Computed values

monoclinic F2NiTe in #13 by r²SCAN+rVV10 -> saturation magnetization 0.33 T, spin polarization ratio at the Fermi level -3 %